Simulation summary

Formula	Symmetry	Theory	Result
V6AuAs	Pm-3	r2SCAN	mean Bader charge on vanadium atoms 0.59 e; mean Bader charge on gold atoms -2.03 e; mean Bader charge on arsenic atoms -1.51 e
V3W3Mo2	Immm	r2SCAN	mean Bader charge on vanadium atoms 0.75 e; mean Bader charge on tungsten atoms -0.65 e; mean Bader charge on molybdenum atoms -0.15 e
Rb2PuI2Br4	C2/m	r2SCAN+U	mean Bader charge on rubidium atoms 0.87 e; mean Bader charge on plutonium atoms 2.02 e; mean Bader charge on iodine atoms -0.59 e; mean Bader charge on bromine atoms -0.65 e
HfTiMo4	F-43m	r2SCAN	mean Bader charge on hafnium atoms 1.41 e; mean Bader charge on titanium atoms 1.33 e; mean Bader charge on molybdenum atoms -0.68 e
CeCo4B4	P4_2/nmc	r2SCAN	mean Bader charge on cerium atoms 1.57 e; mean Bader charge on cobalt atoms 0.06 e; mean Bader charge on boron atoms -0.45 e
RbNaN4	I4_1/amd	r2SCAN	mean Bader charge on rubidium atoms 0.82 e; mean Bader charge on sodium atoms 0.90 e; mean Bader charge on nitrogen atoms -0.43 e
CaHg2Br6	C2/c	r2SCAN+rVV10	mean Bader charge on calcium atoms 1.56 e; mean Bader charge on mercury atoms 0.71 e; mean Bader charge on bromine atoms -0.50 e
RbFe3P3O8F6	C2/c	r2SCAN+U	mean Bader charge on rubidium atoms 0.93 e; mean Bader charge on iron atoms 1.58 e; mean Bader charge on phosphorus atoms 3.90 e; mean Bader charge on oxygen atoms -1.55 e; mean Bader charge on fluorine atoms -0.83 e